First-principles data

Task: estimate the HSE06 ΔSCF on r2SCAN+rVV10 geometries result for a surface Hf atom (bonded to 6 O, and to I of the adsorbate; 1.8 Å below the adsorbate-free surface's top heavy atom) beside the adsorbed product of the step O-H* + O-HfI3* → (O)2HfI2* + HI (earlier: HfI4 binds at O-H and loses I as HI) on (-111)-oriented monoclinic HfO2 after surface hydroxylation (2.3 × 10¹⁴ terminal and 2.3 × 10¹⁴ bridging OH groups/cm²) (coverage 0.76 per nm²) (remark: its lab check passed, but had no case like this; the product may have lower forms; less sure for a transition metal in a compound).
Answer: Hf 4f7/2 chemical shift referenced to the substrate's own Hf 4f7/2 line 0.07 eV